Calculated properties

We ran LAK on hexagonal AuBeSb (P6$_3$mc) and found that its volume is 21 Å³/atom.
When In2PAs (P-4m2) (+2.4% biaxial strain in the (001) plane, other dimensions held) is calculated with PBE+D3, the calculated band gap is 0.0 eV.